Simulation summary

Within HISS, oxygen vacancy with incorporated sulfur near the interface between amorphous Al<sub>2</sub>O<sub>3</sub> and the amorphous InGaZn<sub>4</sub>O<sub>7</sub> beneath it (0.1 Å into the amorphous Al2O3 from interface 1) (remark: one site in one model; shallow levels aren't counted; the defect moves or rebonds away from this site; includes a wider rearrangement of the stack; a more oxidized form may be more stable; a charge that is stable in HSE06 wasn't tried in r2SCAN; its depth differs with its charge) is found to have an equilibrium charge state for E<sub>F</sub> = E<sub>VBM</sub> of a-InGaZn<sub>4</sub>O<sub>7</sub> of 6 e.